Simulation summary

largely disordered CdTc on a-HfO2, with 2 O/nm² at the interface; r²SCAN with HSE06 band edges (remark: a learned potential made the glass; doubtful); p-type Schottky barrier height: 3.594 eV